DFT results

DFT (PBEsol) predicts that HfZrMo4 (F-43m) (at 10 GPa) has an a-axis length of 7.403 Å, a density ρ of 10.70 g cm⁻³ and a mean nearest-neighbor separation of 2.768 Å.
DFT (PBEsol) predicts that CsLuTi2O6 (Amm2) has a me* of 1.32 mₑ.